Task: estimate the HSE06 result for a (100) slab of Ag₂CuSnSe₄ in No. 82 (14.7 Å slab).
Answer: calculated Eg 0.00 eV